Computed values

crystal, space group, system, method, conduction band minimum below the vacuum level [eV]
Cs3(HSeO4)(SeO4), P21/m, "(001) surface, ending in O over Cs, from the bulk band edges", HSE06 hybrid DFT, 1.38
tetragonal MgHgSn₂As₄(001) slab, #82, "terminated by a half-occupied layer of As, with MgSn beneath, from the bulk band edges", HSE06 hybrid DFT, 4.87